First-principles data

tetragonal HfSnTiZr [#99] / PET-OMat-S (machine-learned potential) (remark: without LO-TO splitting) / top zone-centre optical mode: 203 cm-1